Simulation summary

- bare anatase TiO2(001), etch step (*Cl)2(*O)TiCl2 → the surface without it + TiCl4(g) (TiCl4 leaving; once the site has reacted with 4 HCl), 1.28 nm² cell: r²SCAN+rVV10 (remark: not checked against measurements; it's only for a move to another site; other bonds change too; the saddle may be that of another motion; the surface is metastable, as it has a lower form) overall activation energy with desorption included, taken as the largest climb from any state to a later one 2.05 eV
- F-terminated m-ZrO2(-111) (18.0 F nm⁻²), ligand transfer F* + AlCl(CH3)2 → Cl* + AlF(CH3)2, which hands Cl to a top Zr atom (originally bonded to 5 F and 3 O; already with 2 Cl in place of as many F), surface unit cell of 1.33 nm²: rev-vdW-DF2//r²SCAN+rVV10 (remark: r2SCAN+rVV10 missed its lab check on barriers; a more strongly bound state lies off this path; the ligand ends on another atom; the starting surface has a lower form; the surface is metastable, as it has a lower form) overall activation energy with desorption included, taken as the largest climb from any state to a later one 1.26 eV